Calculated properties

According to a mean-field microkinetic model on RPBE//rev-vdW-DF2 (worse than guessing on published processes), thermal ALD of Cu on Cu(111) from Cu(P(CH3)3)(acac), then CH3CH(CH3)OH (doses: 10 Pa for 2 s then 100 Pa for 10 s, with 5 s purges, acac: acetylacetonate) (remark: this model missed its lab check; the model has no sink for the precursor's carbon, so any that stays limits growth; no growth of Cu; that may be false, as this functional puts deposition too far uphill) has a net areal density of Cu atoms added per cycle at 100 °C of 0.00 atoms/nm², a net areal density of Cu atoms added per cycle at 200 °C of 0.00 atoms/nm², a net areal density of Cu atoms added per cycle at 300 °C of 0.00 atoms/nm² and a net areal density of Cu atoms added per cycle at 400 °C of 0.00 atoms/nm².